Calculated properties

## HgGeO3 (C2/m)
SevenNet-0 (machine-learned potential) results
remark: doubtful: it relaxed to a cell whose proportions differ from the given one's by over 8%
lowest optical phonon at the zone centre (negative if imaginary): -80.74 cm⁻¹

## CaCdZnS3 (P3m1), +2% biaxial strain in the (0001) plane
PBE results
lowest optical phonon at the zone centre (negative if imaginary): 39.97 cm⁻¹
mean electronic relative permittivity: 5.274
long-wavelength refractive index (mean over directions): 2.296